First-principles data

crystal; symmetry; case; method; remark; result
RbKMg₂H₆; P4/mmm; -; evGW0@r2SCAN; -; "theoretical widest gap near the Fermi level 5.072 eV; theoretical gap between filled and empty levels 5.072 eV"
CaO4Cl2; -; neutral Ca vacancy in a sheet, 28-atom cell; r²SCAN; -; work function 4.78 eV
Sr₂FeAsO₆; I4/m; -; r²SCAN; "not the ground state; doubtful"; largest spin moment on one atom 4.025 μB
BaZn₂AsSb; P4/nmm; (100)-oriented surface, slab thickness = 7.3 Å; DFT-LDA; -; density of states within about 0.2 eV of the Fermi level 0.426 states/eV per atom
BaAuGa₂; Cmcm; (001)-oriented surface, slab thickness = 3.6 Å; HSE; -; theoretical band gap 0.00 eV
CaRu2Ga3; Cmcm; (110) surface, 18.1 Å film; DFT-LDA; -; theoretical band gap 0.00 eV
LaScGeO₅; C2/c; sulfur replacing oxygen (site 1 of 3), 5% S doping; DFT-LDA; -; "theoretical widest gap near the Fermi level 2.360 eV; theoretical gap between filled and empty levels 2.360 eV"
TaNbS4; I41md; -; HSE; -; formation energy -0.98 eV per atom
MgIrO₄; P2₁/c; (001)-oriented surface, slab thickness = 7.5 Å; MACE-MPA-0 (machine-learned potential); -; surface energy 0.98 J/m²
CoCuSn₂; P-6m2; -; HSE; -; density of states within about 0.2 eV of the Fermi level 0.434 states/eV per atom
MnBe3Se4; P-43m; -; GGA-PBEsol; not the ground state; mean electron effective mass 0.94 electron masses
Ti₅Si₃O; P6₃/mcm; neutral interstitial nitrogen, 36 atoms per supercell; HSE; -; density of states within about 0.4 eV of the Fermi level 0.349 states/eV per atom
Pt₄Pd₃Sb; C2/m; -; HSE; -; density of states within about 0.4 eV of the Fermi level 0.670 states/eV per atom
Ni₂PbPtO₆; R3; neutral missing nickel atom (site 2 of 2), 40 atoms per supercell; GGA-PBEsol; -; "density of states within about 0.4 eV of the Fermi level 0.366 states/eV per atom; spin polarisation near the Fermi level -28.41 %; net spin moment of the cell 0.595 μB; largest spin moment on one atom 1.161 μB"
La₂ZnCrO₆; R-3; (11-20)-oriented surface, slab thickness = 11.1 Å; HSE; -; electron affinity 4.26 eV
Fe3Ni2Pt4; Imm2; -; r²SCAN; doubtful: it includes the strain energy of another functional's geometry; formation energy -0.25 eV per atom